NaBaPoBr(102) surface [P4/nmm, no. 129] by r2SCAN -> surface energy σ 0.24 J/m²
Ca4CoN4 [I4/m], (121) surface by r2SCAN -> surface energy σ 0.52 J/m²
Ba3Ta4ReO15(001) surface [P4/mbm, no. 127] by r2SCAN -> surface energy σ 1.18 J/m²
Nb6BiSb(010) surface [Fmmm, no. 69] by r2SCAN -> surface energy σ 1.44 J/m²
LiBa3Sc2InAs2O5 [I-4m2], (001) surface by r2SCAN (remark: may be polar) -> surface energy σ 0.96 J/m²
KLaTc2O6(010) surface [Pmn21, no. 31] by r2SCAN -> surface energy σ 1.39 J/m²
NiPd2(101) surface [Immm, no. 71] by r2SCAN -> surface energy σ 1.55 J/m²
InGaGe2Te(100) surface [Imma, no. 74] by r2SCAN+rVV10 -> surface energy σ 0.78 J/m²
BiNi2MoO4NF2(110) surface [Cm, no. 8] by r2SCAN+rVV10 (remark: may be polar) -> surface energy σ 0.87 J/m²
Pb2MgIrO6(31-1) surface [C2/m, no. 12] by r2SCAN -> surface energy σ 0.87 J/m²
CoBeSi(111) surface [P4/nmm, no. 129] by r2SCAN -> surface energy σ 1.05 J/m²
tetragonal zirconium dioxide(101) surface by r2SCAN -> surface energy σ 1.24 J/m²; vs measured: ZrO2 (tetragonal, P42/nmc): mean surface energy = 0.9 J/m² (nanostructure, surface enthalpy, nanocrystalline samples, area from XRD crystallite size, oxide melt solution calorimetry)
Cs2SrCdI6(11-22) surface [P-3m1, no. 164] by r2SCAN+rVV10 -> surface energy σ 0.21 J/m²
La5As4H(310) surface [I4/m, no. 87] by r2SCAN -> surface energy σ 0.63 J/m²
AcAgCdSb2 [P3m1], (0001) surface by r2SCAN+rVV10 (remark: may be polar) -> surface energy σ 0.60 J/m²
SrCu2O2(100) surface [I41/amd, no. 141] by r2SCAN (remark: may be polar) -> surface energy σ 0.96 J/m²
Ca2AlOsO6(111) surface [P21/c, no. 14] by r2SCAN (remark: may be polar) -> surface energy σ 1.70 J/m²
Ti3W2B4C3(10-13) surface [P-6m2, no. 187] by r2SCAN -> surface energy σ 2.76 J/m²
In2TeS4(121) surface [I4/m, no. 87] by r2SCAN+rVV10 -> surface energy σ 0.47 J/m²
Li2PtO2 [Immm], (101) surface by r2SCAN -> surface energy σ 0.65 J/m²
Bi3SbTe6(20-5) surface [P21/m, no. 11] by r2SCAN+rVV10 (remark: may be polar) -> surface energy σ 0.24 J/m²
Ta2ReSi [P42/n], (100) surface by r2SCAN -> surface energy σ 2.60 J/m²
MgAgBi(210) surface [Pnma, no. 62] by r2SCAN+rVV10 -> surface energy σ 0.54 J/m²
Ba8Mn8O21(100) surface [C2, no. 5] by r2SCAN (remark: may be polar) -> surface energy σ 0.98 J/m²
Y3Ni2Al3O12 [R-3], (02-21) surface by r2SCAN (remark: may be polar) -> surface energy σ 1.55 J/m²
Zr2SnO2 [I4/mmm], (105) surface by r2SCAN -> surface energy σ 1.13 J/m²
Al10Ge2O19 [Cmc21], (010) surface by r2SCAN (remark: perhaps lowered by a distortion) -> surface energy σ 1.46 J/m²
Co3NiAlSi3(02-1) surface [P1, no. 1], NSP calculation by r2SCAN -> surface energy σ 2.27 J/m²
V4AlC4(001) surface [I4/m, no. 87] by r2SCAN -> surface energy σ 1.63 J/m²
Nd2AlMoO6 [P21/c], (10-1) surface by r2SCAN -> surface energy σ 1.62 J/m²
Mo4O5(110) surface [I41/amd, no. 141] by r2SCAN -> surface energy σ 1.56 J/m²
SrErCuFeO5(103) surface [P4mm, no. 99] by r2SCAN+U (remark: may be polar) -> surface energy σ 1.16 J/m²